crystal; symmetry; system; functional; remark; result
LaCu2Zn2; I4/mmm; Mn substituting for Cu, 1 in 10; HISS; -; "density of states within about 0.4 eV of the Fermi energy 0.538 states/eV per atom; DOS spin polarization near EF -4.80 %; cell spin magnetic moment 4.13 Bohr magnetons; maximum atom-resolved spin moment 4.559 Bohr magnetons"
hexagonal Ta4AuC2P; P-6m2; Au_{Ta}⁰ defect (site 1 of 2), cell size N_atoms = 32; OFR2; -; density of states within about 0.4 eV of the Fermi energy 0.411 states/eV per atom
Pd11In5; P2/m; -; HISS; -; density of states within about 0.4 eV of the Fermi energy 0.201 states/eV per atom
FeCu2Al4; I4/mmm; Si substituting for Al, 1 in 20; r2SCAN+rVV10; -; density of states within about 0.4 eV of the Fermi energy 0.432 states/eV per atom
WGe2; I4/mmm; Ta substituting for W, 1 in 9; MS1; -; density of states within about 0.4 eV of the Fermi energy 0.282 states/eV per atom
L12 Ni3Sn; Pm-3m; -; AM05; -; density of states within about 0.4 eV of the Fermi energy 0.892 states/eV per atom
La3Co2Ge4; C2/m; -; DFT (r2SCAN); -; density of states within about 0.4 eV of the Fermi energy 0.595 states/eV per atom
Sc4ZrN4; I4/m; -; hybrid DFT (HSE06); -; density of states within about 0.4 eV of the Fermi energy 0.276 states/eV per atom
cubic Cs2VBr6 (cesium vanadium bromide); Fm-3m; Se_{Br} defect, 1/24 substitution; DFT (r2SCAN); doubtful: the cells may differ in a second way, such as a distortion that only some of them made, so their differences needn't come from the stated change; "density of states within about 0.4 eV of the Fermi energy 0.263 states/eV per atom; DOS spin polarization near EF 59.41 %; maximum atom-resolved spin moment 1.081 Bohr magnetons"
ZrTi3Sb2P2; P3m1; neutral Ti vacancy (site 2 of 3), 32-atom cell; DFT-PBEsol; -; density of states within about 0.4 eV of the Fermi energy 0.558 states/eV per atom
Sr10Si10O; C2/m; -; HSEsol; -; density of states within about 0.4 eV of the Fermi energy 0.243 states/eV per atom
rhombohedral Ca-Pd-Bi compound Ca2Pd3Bi; R-3m; -; rev-vdW-DF2; -; density of states within about 0.4 eV of the Fermi energy 0.461 states/eV per atom
orthorhombic dicobalt silicide; -; -; HSEsol; -; "density of states within about 0.4 eV of the Fermi energy 0.314 states/eV per atom; DOS spin polarization near EF -25.99 %; maximum atom-resolved spin moment 1.390 Bohr magnetons"
monoclinic Rh-Pt-Ga compound Rh6PtGa; C2/m; V_{Pt}⁰ defect, cell size N_atoms = 32; DFT-PBEsol; -; density of states within about 0.4 eV of the Fermi energy 1.181 states/eV per atom
monoclinic In8Te3Se2S3; Cm; V_{Se}⁰ defect (site 1 of 2), cell size N_atoms = 48; DFT (r2SCAN); -; density of states within about 0.4 eV of the Fermi energy 0.291 states/eV per atom
trigonal ordered Ba0.75Sr0.25Mg2; P3m1; -; hybrid DFT (HSE06); -; density of states within about 0.4 eV of the Fermi energy 0.678 states/eV per atom